When a C atom (in a molecule with no bond to the surface; bonded to 3 H and C) of intact adsorbed BuOH on β-Si3N4(0001) with 6.0 NH2 and 6.0 NH per nm² (coverage 0.67 per nm²) is calculated with r²SCAN ΔSCF on r²SCAN+rVV10 geometries (remark: its lab check passed, but had no case like this), the EB(C 1s) (adsorbate-free surface E_vac = 0, calibrated to one experimental line) is 289.20 eV. When a C atom (bonded to 3 H and Al) of intact adsorbed AlMeCl2 on hydroxylated monoclinic HfO2(-111), with 2.3 terminal OH and 2.3 bridging OH per nm² (coverage 0.76 per nm²) is calculated with HSE06 ΔSCF on r²SCAN+rVV10 geometries (remark: its lab check passed, but had no case like this; a bond of the surface opens), the EB(C 1s) (adsorbate-free surface E_vac = 0, calibrated to one experimental line) is 287.83 eV. We ran PBEsol ΔSCF on r²SCAN+rVV10 geometries on a C atom (in a molecule with no bond to the surface; bonded to 3 H and C; one of 3 alike) of intact adsorbed Sb(OEt)3 on α-cristobalite SiO2(101) surface with 4.9 single silanol groups per nm² (0.61 nm⁻² coverage) (remark: its lab check passed, but had no case like this; less sure, as electrons probably drifted into a level that the hole pulls down) and found that its EB(C 1s) (adsorbate-free surface E_vac = 0, calibrated to one experimental line) is 290.51 eV. When a C atom (bonded to 2 H, N and C) of intact adsorbed (3-aminopropyl)triethoxysilane on OH-terminated amorphous Al2O3 (7.2 OH nm⁻²) (0.45 nm⁻² coverage) is calculated with r²SCAN ΔSCF on r²SCAN+rVV10 geometries (remark: its lab check passed, but had no case like this; one small patch, and a learned potential made the glass; the surface is metastable, as it has a lower form), the EB(C 1s) (adsorbate-free surface E_vac = 0, calibrated to one experimental line) is 291.24 eV.